Simulation summary

## Ti3ON(11-23) surface (R3c, no. 161)
r²SCAN results
surface energy: 2.0 J/m²

## LiBaLuS3(100) surface (C2/m, no. 12)
r²SCAN results
surface energy: 0.5 J/m²

## alpha-ThSi2-type CaSi2(112) surface
r²SCAN results
surface energy: 0.7 J/m²

## ordered GaSb0.5P0.5(113) surface (P-4m2, no. 115)
r²SCAN results
surface energy: 0.7 J/m²